Simulation summary

r2SCAN ΔSCF predicts that a Ga atom (neighbours O at 1.80, 1.82 and 1.84 Å; H at 1.70 Å; nearest metal Ga at 3.11 Å; 1.7 Å from the defect) at an O vacancy holding one H (charge +1; as H on metal; the missing O was bonded to 2 Ga and 2 Zn; nearest metals Ga at 1.8 Å, Ga at 1.9 Å, Zn at 2.6 Å, Zn at 3.3 Å and Zn at 3.6 Å) in a-InGaZnO4 (low density, 5.24 g/cc) (remark: not checked against measurements; a learned potential made the glass; without the cell's charged background, about 0.2 eV higher per unit of positive charge) has a ΔBE(Ga 2p) relative to the Ga mean in the defect-free film of 0.33 eV.